DFT results

PBEsol gives HfVB2 [Pmn21, no. 31] (in the unit cell of HfTiB2) an average nearest-neighbor distance of 2.106 Å and an average distance from the V site to its 6 nearest neighbors of 2.323 Å. PBEsol predicts that ferruccite (NaBF4) [Cmcm] (+3.6% shear strain between [010] and [001]) has an average nearest-neighbor distance of 1.556 Å, a distance from boron to the closest atom in its first coordination shell of 1.404 Å and a distance from B to its farthest first-shell neighbor of 1.409 Å. PBE gives MnFePtPd5 [Pmmm] (on the lattice of MnFePtNi5) an average nearest-neighbor distance of 2.557 Å and an average distance from the Pd site to its 12 nearest neighbors of 2.566 Å. PBEsol predicts that MgTe [Fm-3m] (+1.5% biaxial strain in the (001) plane, other dimensions held) has an average nearest-neighbor distance of 2.953 Å, a distance from tellurium to the closest atom in its first coordination shell of 2.953 Å and a distance from Te to its farthest first-shell neighbor of 2.997 Å. r²SCAN predicts that GeC5 [P3m1, no. 156] (in the unit cell of SiC5) has an average nearest-neighbor distance of 1.566 Å and an average distance from the Ge site to its 4 nearest neighbors of 1.823 Å. PBE gives ordered NiGe0.25Si0.75 [Pm, no. 6] (+2.25% [100]/[001] shear strain) an average nearest-neighbor distance of 2.305 Å, a distance from silicon to the closest atom in its first coordination shell of 2.273 Å and a distance from Si to its farthest first-shell neighbor of 2.754 Å. r²SCAN predicts that zinc thioindate (ZnIn2S4) [I-4, no. 82] (in the unit cell of ZnGa2S4) has an average nearest-neighbor distance of 2.326 Å and an average distance from the In site to its 4 nearest neighbors of 2.429 Å. PBE gives PbGe3 [Cmcm] (on the lattice of SnGe3) an average nearest-neighbor distance of 2.514 Å and an average distance from the Pb site to its 4 nearest neighbors of 2.705 Å. PBEsol predicts that ordered Hg0.5Zn0.5S [P2, no. 3] (+2.4% [001] uniaxial strain, lateral dimensions fixed) has an average nearest-neighbor distance of 2.392 Å, a distance from sulfur to the closest atom in its first coordination shell of 2.298 Å and a distance from S to its farthest first-shell neighbor of 2.637 Å. PBEsol gives InAlO3 [C2/m, no. 12] (in the unit cell of GaAlO3) an average nearest-neighbor distance of 1.779 Å and an average distance from the In site to its 6 nearest neighbors of 2.080 Å. PBE predicts that ordered CoGe0.5Si0.5 [P21, no. 4] ((100)-plane biaxial strain: -2.4%, cell clamped out of plane) has an average nearest-neighbor distance of 2.317 Å, a distance from silicon to the closest atom in its first coordination shell of 2.298 Å and a distance from Si to its farthest first-shell neighbor of 2.816 Å. PBEsol gives Cs2Pb2Br5I [Cmmm] (+1.6% biaxial strain in the (010) plane, other dimensions held) an average nearest-neighbor distance of 3.158 Å, a distance from iodine to the closest atom in its first coordination shell of 3.129 Å and a distance from I to its farthest first-shell neighbor of 3.129 Å. PBE predicts that GaAlO3 [Cm, no. 8] (+2% [010] uniaxial strain, lateral dimensions fixed) has an average nearest-neighbor distance of 1.850 Å, a distance from oxygen to the closest atom in its first coordination shell of 1.793 Å and a distance from O to its farthest first-shell neighbor of 2.103 Å. PBE+D3(BJ) predicts that TaSSe [P-6m2, no. 187] (in the unit cell of ReSSe) has an average nearest-neighbor distance of 2.498 Å and an average distance from the Ta site to its 6 nearest neighbors of 2.498 Å. r²SCAN predicts that a sheet of tantalum iridium tetratelluride (TaIrTe4) (ε_biax = -0.5% in plane) has an average nearest-neighbor distance of 2.696 Å, an out-of-plane distance between the outermost atoms of 4.003 Å, a distance from tellurium to the closest atom in its first coordination shell of 2.646 Å and a distance from Te to its farthest first-shell neighbor of 2.892 Å. PBEsol gives RuNiGe4 [R-3m, no. 166] (in the unit cell of RuNiSi4) an average nearest-neighbor distance of 2.354 Å and an average distance from the Ge site to its 10 nearest neighbors of 2.611 Å. r²SCAN+D3(BJ) gives ordered BeI1.25Br0.75 [P1, no. 1] ((001)-plane biaxial strain: -1.5%, cell clamped out of plane) an average nearest-neighbor distance of 2.283 Å, a distance from bromine to the closest atom in its first coordination shell of 2.189 Å and a distance from Br to its farthest first-shell neighbor of 2.193 Å. PBE predicts that PbGe2SiS5 [Cm, no. 8] (in the unit cell of PbGe2SiSe5) has an average nearest-neighbor distance of 2.358 Å and a mean distance between the S site and its first-shell neighbors of 2.355 Å. PBE+D3(BJ) predicts that trigonal Te [P3121] (+3% biaxial strain in the (0001) plane, other dimensions held) has an average nearest-neighbor distance of 2.924 Å, a distance from tellurium to the closest atom in its first coordination shell of 2.924 Å and a distance from Te to its farthest first-shell neighbor of 2.924 Å. r²SCAN predicts that SrZn2Ge2 [I4/mmm] (+2% biaxial strain in the (001) plane, other dimensions held) has an average nearest-neighbor distance of 2.752 Å, a distance from strontium to the closest atom in its first coordination shell of 3.412 Å and a distance from Sr to its farthest first-shell neighbor of 3.458 Å. PBE gives KScAu2Al2 [Cm] (on the lattice of KEuAu2Al2) an average nearest-neighbor distance of 2.741 Å and an average distance from the Sc site to its 16 nearest neighbors of 3.509 Å. r²SCAN predicts that a sheet of IrO2 (+2% biaxial strain in its plane) has an average nearest-neighbor distance of 2.035 Å, an out-of-plane distance between the outermost atoms of 1.729 Å, a distance from oxygen to the closest atom in its first coordination shell of 2.035 Å and a distance from O to its farthest first-shell neighbor of 2.035 Å. PBE+D3(BJ) predicts that ordered W0.25Mo0.75S2 [Cm, no. 8] (+2% [010] uniaxial strain, lateral dimensions fixed) has an average nearest-neighbor distance of 2.399 Å, a distance from tungsten to the closest atom in its first coordination shell of 2.397 Å and a distance from W to its farthest first-shell neighbor of 2.416 Å. PBEsol predicts that SnCdS2 [R-3m, no. 166] (in the unit cell of SnGeS2) has an average nearest-neighbor distance of 2.739 Å and an average distance from the Cd site to its 6 nearest neighbors of 2.706 Å. PBEsol predicts that SrZn2 [Imma, no. 74] (in the unit cell of LaZn2) has an average nearest-neighbor distance of 2.769 Å and an average distance from the Sr site to its 16 nearest neighbors of 3.366 Å. PBE+D3(BJ) gives W4S5Te3 [P3m1] (+2% uniaxial strain along [1-100], other dimensions held) an average nearest-neighbor distance of 2.522 Å, a distance from sulfur to the closest atom in its first coordination shell of 2.420 Å and a distance from S to its farthest first-shell neighbor of 2.454 Å. PBEsol predicts that FeZnO2 [P-6m2] (on the lattice of MnZnO2) has an average nearest-neighbor distance of 2.050 Å and an average distance from the Fe site to its 5 nearest neighbors of 2.104 Å. PBE+D3(BJ) predicts that AlB5N5P [Cm, no. 8] (+0.75% [100]/[010] shear strain) has an average nearest-neighbor distance of 1.519 Å, a distance from nitrogen to the closest atom in its first coordination shell of 1.431 Å and a distance from N to its farthest first-shell neighbor of 1.475 Å. r²SCAN gives tetragonal ZrOS [P4/nmm] (-3.6% biaxial strain in the (110) plane, other dimensions held) an average nearest-neighbor distance of 2.311 Å, a distance from sulfur to the closest atom in its first coordination shell of 2.632 Å and a distance from S to its farthest first-shell neighbor of 2.989 Å. r²SCAN gives ordered W0.375Mo0.625N [P-3m1, no. 164] (-3% [1-100] uniaxial strain, lateral dimensions fixed) an average nearest-neighbor distance of 2.129 Å, a distance from tungsten to the closest atom in its first coordination shell of 2.100 Å and a distance from W to its farthest first-shell neighbor of 2.226 Å. PBE predicts that a sheet of InCr2FeO4Br4 (in the unit cell of InCr2FeO4Cl4) has an average nearest-neighbor distance of 2.195 Å, an out-of-plane distance between the outermost atoms of 5.694 Å and an average distance from the Br site to its 2 nearest neighbors of 2.542 Å. r²SCAN predicts that a sheet of InSbSeTe2 (on the lattice of BiSbSeTe2) has an average nearest-neighbor distance of 2.947 Å, an out-of-plane distance between the outermost atoms of 6.693 Å and an average distance from the In site to its 6 nearest neighbors of 2.946 Å.